Calculated properties

Q: What does DFT (PBE) give for alpha-Ga$_{4}$GeO$_{8}$?
A: The formation energy is -1.77 eV/atom.